## amorphous In-Zn-O with In:Zn = 1:2, H atom (of a hydroxyl; nearest O at 0.969 and 2.38 Å; its O has Zn at 1.97 Å (which has 4 O), Zn at 2.02 Å (4 O), Zn at 2.14 Å (4 O)) at interstitial H (charge -1; as a hydroxyl; nearest metals Zn at 2.5 Å, Zn at 2.6 Å, Zn at 2.7 Å, Zn at 2.8 Å and Zn at 2.9 Å)
r²SCAN results
remark: such values missed their lab check, which had only other elements; a learned potential made the glass; it may ionize in a larger cell; metals trap two of the electrons, and in HSE06 such forms are almost never as stable as charge +1; includes a lasting rearrangement of the glass
²H QCC (C_Q): 0.289 MHz
electric field gradient asymmetry parameter: 0.04